DFT results

| compound | case | method | remark | result |
|---|---|---|---|---|
| OH-covered m-HfO2(-111) (terminal hydroxyls: 2.3 nm⁻², bridging hydroxyls: 2.3 nm⁻²) | tricarbonyl(trimethylenemethane)ruthenium adsorbed, 1.31 nm² cell | transition-state theory on HSE06-D3(BJ)//r²SCAN+rVV10 | not checked against measurements | molecular desorption activation energy from the local Arrhenius slope at 250 °C 0.82 eV; lg(k_des/s⁻¹), molecular desorption, T = 150 °C 8.0; lg(k_des/s⁻¹), molecular desorption, T = 250 °C 9.9; lg(k_des/s⁻¹), molecular desorption, T = 350 °C 11.2; lg(k_des/s⁻¹), molecular desorption, T = 450 °C 12.1 |
| TiN (100), bare | reaction Mo(CO)6 → Mo(CO)5* + CO* at a full inhibitor layer of benzenethiol (bound by PhSH → C6H5S* + ½ H2; 2.8 per nm²), 1.78 nm² cell | r²SCAN+rVV10 | not checked against measurements; from a constrained structure, not a true saddle; the inhibitors move aside, over an unknown barrier | TS energy relative to separated reactants 0.87 eV; ΔE_TS, inhibited minus uninhibited surface, each at its best site 1.95 eV |